AlPS2Se2 [No. 1] by DFT-PBEsol => electron effective mass 0.64 m0
BiLi2TlCl6 [No. 148], at 1 GPa by GLLB-SC => electron effective mass 0.90 m0
Ac2SeTeF2 [No. 164] by r2SCAN+rVV10 => electron effective mass 0.34 m0
2H-silver aluminate, +3.6% shear strain between [11-20] and [1-100] by DFT (r2SCAN) => electron effective mass 0.52 m0